{"compound": "Pb3Ti2SnO9", "space_group": "Pm", "system": "+1.6% uniaxial strain along [010]", "method": "DFT (PBE)", "cell volume per atom [A^3/atom]": 14.6}
{"compound": "InSc₂Y₂N₅", "space_group": "I4/mmm", "method": "DFT (PBE)", "lattice parameter along the a axis [Å]": 3.360, "c [Å]": 23.43, "theoretical density [g/cm³]": 5.683, "average nearest-neighbor distance [Å]": 2.285}